1. CsCd5Tl4 (P6mm): LDA formation energy from the elements 0.00 eV per atom
2. monoclinic SrCaTe2O6 (P21/m): r²SCAN mh* along the heaviest direction 6.85 m_e, vertical energy spacing from the valence band edge to the next band below 0.21 eV, closest approach in energy of the next band to the lowest conduction band in the vicinity of the CBM 0.35 eV, smallest energy separation to the next band among states near the valence band maximum 0.00 eV, energy of the lowest opposite-spin conduction state above the conduction band minimum 0.00 eV, absolute VBM offset between spin channels 0.00 eV
3. rhombohedral In2TeSe2 (R3m): HSE theoretical minimum vertical gap between the valence and conduction bands 0.35 eV
4. SrAlSi2 (P-3m1): phonons alone in PBEsol, at 300 K electron mean free path at 300 K 7.1 nm